Computed values

formula  symmetry  theory  maximum long-time d-shell magnetic moment in the paramagnetic phase [Bohr magnetons]  largest instantaneous d-shell moment m_inst [Bohr magnetons]  quasiparticle mass renormalization
TiCoPtAl  Pmma  PBEsol+DMFT  0.199  1.602  1.248
L21 Co₂SiTi  -  PBEsol+DMFT  0.432  1.415  1.751